crystal & symmetry & system & method & result \\
\hline
Ag2Au6Mn & C2/m, monoclinic & - & MS-B86bl & net spin moment 0.5 Bohr magnetons per atom \\
CuGa2Ru(1 1 0) surface & P4/mmm, tetragonal & 6.6 Å thick & DFT (r2SCAN) & calculated Eg 0.0 eV \\
breyite (CaSiO3) & P-1 & Bi substituting for Ca (site 1 of 3), 1 in 6 & DFT (r2SCAN) & substitution energy E_sub 6.9 eV \\
Ge3Ni2O8 & C2/m, monoclinic & - & DFT (PBEsol) & E_f -1.3 eV/atom \\
Cl3In & - & atomically thin sheet & DFT (r2SCAN) & average in-plane Young's modulus Y2D 20.51 N/m \\
AlCo6Fe5 & - & (001) slab, parent-cubic {110} orientation, with a thickness of about 12 Å & hybrid DFT (HSE06) & net spin moment 2.1 Bohr magnetons per atom \\
Ag3CuPd4 & C2/m, monoclinic & Au incorporated on the Ag sublattice (next to 4 Ag and 8 Pd), 1/12 substitution & SevenNet-0 (machine-learned potential) & substitution energy E_sub -0.1 eV \\
Mg2ScSn3 & Cmmm, orthorhombic & - & DFT (PBEsol) & volume per atom 22 Å3/atom \\